AlInCu<sub>2</sub>O<sub>4</sub>(10-10) slab (#164), 5.3-Å-thick slab | PBE+D3(BJ) | CBM depth below vacuum: 4.23 eV